Compound  Case  Theory  Remark  Surface energy (mean of both faces, relative to the crystal and free NH3 and H2O at 0 K) [J/m²]  Energy relative to the bulk monoclinic (P21/c) phase and free NH3 and H2O at 0 K [meV per cation]  Energy of the crystal that it was cut from relative to the bulk monoclinic (P21/c) phase [meV per cation]
free-standing (001) slab of polar orthorhombic (Pca21) HfO$_2$ with 6 cation layers  polar axis: c, cell area: 26 Å², positive face: N replaces O, negative face: H⁺ added, 1 of each per cell  r²SCAN on r²SCAN+rVV10 geometries  not checked against measurements  2.53  752.3  61.7